Computed values

crystal & space group & system & method & result \\
\hline
L12 NbRu$_3$ & - & substitutional vanadium impurity at the Nb site, 1/8 substitution & HISS & density of states N(E) averaged over approximately E$_F$ ± 0.4 eV 0.772 states/eV per atom \\
Co3AgCu2 & Pm & - & HSE & density of states N(E) averaged over approximately E$_F$ ± 0.4 eV 0.288 states/eV per atom; spin polarisation near the Fermi level -16.27 %; maximum spin magnetic moment on a single atom 2.343 Bohr magnetons \\